Simulation summary

Formula, Symmetry, Theory, Remark, Heat of formation [eV/atom], measured
NbReS2Se2, P-6m2, PBE+D3(BJ), -, -0.61, -
PbRu2SnO6, No. 123, BLYP, doubtful: it includes the strain energy of another functional's geometry, -0.92, -
NbWS2Se2, P3m1, MACE-MPA-0 (machine-learned potential), doubtful: it includes the strain energy of another functional's geometry, -0.76, -
NaCa2Nb3O10, No. 123, MACE-MPA-0 (machine-learned potential), -, -2.78, -
Ca2Ga2O5, No. 46, PBE, -, -2.36, -
Tl2CS, No. 166, PBE, doubtful: it includes the strain energy of another functional's geometry, 0.94, -
Hf2TiNbN4, No. 65, PBE, doubtful: it includes the strain energy of another functional's geometry, -1.60, -
Fe2CoAu, No. 123, PBEsol, doubtful: it includes the strain energy of another functional's geometry, 0.15, -
K2Cr2Sb2O7, C2/m, PBE+U, -, -1.89, -
MgSiO3, R3c, PBE+D3(BJ), -, -2.65, MgSiO3 (α1): formation enthalpy -1548.9 kJ/mol (298 K)
Bi2Pb2O7, No. 227, MACE-MPA-0 (machine-learned potential), -, -1.14, -
SnGe7, No. 25, PBEsol+D3(BJ), -, 0.03, -